We ran r²SCAN+rVV10 on the band of the O-H stretch of OH bonded to Si (2 modes per cell) at the reacting site before the step O-H* + Ru(EtCp)(dmpd) → O-Ru(EtCp)* + Hdmpd (dmpd = 2,4-dimethylpentadienyl) on α-cristobalite SiO2(101) surface with 4.9 single silanol groups per nm² (slab model with a cell area of 1.6 nm²) (remark: not checked against measurements) and found that its per-cell infrared absorption intensity for light polarized normal to the surface is 8.9 km/mol.
When the band of the rock of SiH2 bonded to Ge and Si (mixed with the motion of the slab's own bonds; one mode per cell) at the reacting site before the step SiH2* → SiH* + H* (bridging neighbouring atoms of two dimers in one row (Si and Ge)) on otherwise pristine 2×1-reconstructed silicon (001) surface (slab model with a cell area of 2.4 nm²) is calculated with rev-vdW-DF2 (remark: not checked against measurements), the per-cell infrared absorption intensity for light polarized normal to the surface is 0.6 km/mol.